CsOsF6 (space group R-3m) by DFT-PBEsol => bulk modulus B 13 GPa
RbBa2SbO (space group P4/mmm) by DFT-PBEsol => bulk modulus B 39 GPa